DFT results

SnW₂Te₄Se₂ in P1 / rev-vdW-DF2 / density of states within about 0.4 eV of the Fermi energy 0.461 states/eV per atom
Cr2Ir in Fd-3m, neutral O interstitial, 24-atom cell / r²SCAN / density of states within about 0.4 eV of the Fermi energy 0.699 states/eV per atom
PdMnS₂(112̄0) surface in R3̄m, 9.3 Å slab / r²SCAN / net magnetization 0.77 μB per atom
SnInBr₃(101̄0) surface in R3̄, 8.9 Å slab / PBEsol / surface energy per unit area 0.11 J/m²
hexagonal Ti₅Si₃, W incorporated on the Ti sublattice (8-fold site), 1-in-20 replacement / LAK (remark: doubtful: it includes the strain energy of another functional's geometry) / substitutional energy 0.55 eV
Al₅InP₄Sb₂ in P3m1, neutral antisite In on the P sublattice (site 4 of 4), 48-site supercell / HISS / density of states within about 0.4 eV of the Fermi energy 0.124 states/eV per atom
Pt₂Hf₃Sc, slab model of the (110) surface, ~8 Å thick, indexed on the ordered crystal's axes, outermost Sc replaced by Li / PBEsol / density of states within about 0.2 eV of the Fermi energy 0.904 states/eV per atom
Mg3Y3PtCuAl in P3, neutral Pt-on-Mg antisite, 27-atom cell / r²SCAN / average outward movement of the atoms coordinating the defect site -0.084 angstrom / max. displacement of host atoms 0.276 angstrom